First-principles data

Formula  Symmetry  Theory  Voigt–Reuss–Hill shear modulus [GPa]  Young's modulus E in the Hill approximation [GPa]  C11 [GPa]  C12 [GPa]  C13 [GPa]  C33 [GPa]
Zr2HfCN2  I4/mmm, No. 139  PET-OMat-S (machine-learned potential)  150.9  373.2  432.4  169.0  111.0  480.8